crystal	space group	system	theory	result
NbPdPt	Cmcm	-	r²SCAN	distance between nearest palladium atoms 2.79 Å; distance between nearest platinum atoms 2.79 Å; distance between nearest niobium atoms 2.80 Å
orthorhombic TlGaSb₂O₈	Cmmm	Mössbauer hyperfine parameters of 121Sb	r²SCAN	δ(Sb) relative to InSb 7.91 mm/s; Sb Mössbauer quadrupole coupling constant e²qQ -4.74 mm/s; Sb-site Vzz 10.8 ×10²¹ V/m²; asymmetry parameter of the electric field gradient at Sb 0.65
tetragonal La₂RhIr₃Si₄	P-4m2	-	r²SCAN	La 5d orbital occupancy per atom 2.2; occupied La 5d band centre relative to EF -3.01 eV; La 4f orbital occupancy per atom 0.2; occupied La 4f band centre relative to EF -2.14 eV; Rh 4d orbital occupancy per atom 8.3; occupied Rh 4d band centre relative to EF -3.14 eV
CeSbOSe2	P21/m	-	r²SCAN	minimum cerium–oxygen bond distance d_min 2.36 Å; minimum antimony–selenium bond distance d_min 2.58 Å
monoclinic LiAcMgSe₃	P2₁/m	-	r²SCAN	CBM effective mass 0.59 m0
orthorhombic K₂PdVSe₄	Fddd	-	r²SCAN+rVV10	avg. Bader charge (K) 0.83 e; avg. Bader charge (Pd) -0.05 e; avg. Bader charge (V) 1.38 e; avg. Bader charge (Se) -0.75 e
orthorhombic La₂PtAu	Amm2	-	r²SCAN	abs. cross section per particle volume (small sphere in water, 400–700 nm) 22 μm²/μm³; abs. cross section per particle volume (small sphere in water, 700–1350 nm) 7.5 μm²/μm³
rhombohedral ordered Mg₀.₅Hg₀.₅Te	R3m	-	r²SCAN shifted to the HSE06 gap + SOC	no(589 nm) 2.91; real part of the refractive index for E ∥ c at 589 nm 3.02